{"formula": "(0001)-oriented Nb3Mg2Y2B12 surface", "sg": "P-6m2", "xc": "RPBE", "H adsorption energy (RPBE) [eV]": -0.11, "adsorption energy of CH3 calculated with the RPBE functional [eV]": 1.09, "E_ads(H) − E_ads(CH3) (RPBE) [eV]": -1.21}
{"formula": "(11-21)-oriented InPtLa surface", "sg": "P-62m", "xc": "RPBE", "H adsorption energy (RPBE) [eV]": -0.26}
{"formula": "(0001)-oriented Mo5Ti2S13 surface", "sg": "R3", "xc": "RPBE", "remark": "relaxed again to a c axis 12% longer than its try's", "H adsorption energy (RPBE) [eV]": -0.34, "S adsorption energy (RPBE) [eV]": -1.68, "RPBE adsorption energy of H relative to that of S [eV]": 1.34}
{"formula": "(001)-oriented GaPtRh3Mg4 surface", "sg": "I4mm", "xc": "RPBE", "H adsorption energy (RPBE) [eV]": -0.15, "adsorption energy of CO calculated with the RPBE functional [eV]": -0.32, "E_ads(H) − E_ads(CO) (RPBE) [eV]": 0.16}
{"formula": "Nb3Sb", "sg": "Pm-3n", "case": "(100) surface", "xc": "RPBE", "H adsorption energy (RPBE) [eV]": -0.79}
{"formula": "(001)-oriented CuTmSb2 surface", "sg": "P4/nmm", "xc": "RPBE", "H adsorption energy (RPBE) [eV]": 0.34, "adsorption energy of CH3 calculated with the RPBE functional [eV]": 0.74, "E_ads(H) − E_ads(CH3) (RPBE) [eV]": -0.40}
{"formula": "PtAu5Cd", "sg": "Cm", "case": "(112) surface", "xc": "RPBE", "H adsorption energy (RPBE) [eV]": -0.37}
{"formula": "potarite (HgPd)", "case": "(101) surface plane", "xc": "RPBE", "H adsorption energy (RPBE) [eV]": 0.06, "adsorption energy of CO calculated with the RPBE functional [eV]": -0.69, "E_ads(H) − E_ads(CO) (RPBE) [eV]": 0.74}
{"formula": "Pd5TlP", "sg": "P4/mmm", "case": "(001) surface", "xc": "RPBE", "H adsorption energy (RPBE) [eV]": -0.23, "S adsorption energy (RPBE) [eV]": -0.53, "RPBE adsorption energy of H relative to that of S [eV]": 0.30}
{"formula": "(103)-oriented Pd2ThGe2 surface", "sg": "I4/mmm", "xc": "RPBE", "H adsorption energy (RPBE) [eV]": 0.01}
{"formula": "(001)-oriented Rh3Te surface", "sg": "I4/mmm", "xc": "RPBE", "H adsorption energy (RPBE) [eV]": 0.20, "adsorption energy of CO calculated with the RPBE functional [eV]": -0.01, "E_ads(H) − E_ads(CO) (RPBE) [eV]": 0.22}
{"formula": "CaCo2Si2", "sg": "I4/mmm", "case": "(001) surface", "xc": "RPBE", "H adsorption energy (RPBE) [eV]": -0.25, "N adsorption energy (RPBE) [eV]": 0.15, "RPBE adsorption energy of H relative to that of N [eV]": -0.40}